Simulation summary

## OsYBaO6 [P312, no. 149]
r2SCAN shifted to the HSE06 gap results
static index of refraction (electronic only): 2.52
high-frequency dielectric constant: 6.37
RI at 589 nm: 1.53
static electronic birefringence: 0.402
double refraction for 589 nm light: 0.786
optical absorption edge at 1 μm⁻¹ (direct transitions only): 1.46 eV

## Ga2Pd4Y [P42/mnm, no. 136]
r2SCAN meta-GGA results
n(Y 4d) per atom summed over filled states: 1.9
Y 4d-band center vs. E_F (occupied states): -2.69 eV
n(Pd 4d) per atom summed over filled states: 9.3
Pd 4d-band center vs. E_F (occupied states): -3.19 eV
n(Ga 4s) per atom summed over filled states: 1.2
Ga 4s-band center vs. E_F (occupied states): -7.05 eV

## Mo3NbHf2 [R-3m, no. 166]
r2SCAN meta-GGA results
E_f: -0.14 eV/atom

## ZnMoZr6 [I4/mmm, no. 139]
r2SCAN meta-GGA results
plasma energy ħω_p: 3.47 eV
Fermi velocity v_F (rms): 3.42 ×10⁵ m/s
λ × ρ_0: 15.0 ×10⁻¹⁶ Ω m²
minimum plasma frequency: 2.87 eV
largest intraband plasma frequency: 3.73 eV
resistivity scaling figure of merit ρλ for the best axis: 13.0 ×10⁻¹⁶ Ω m²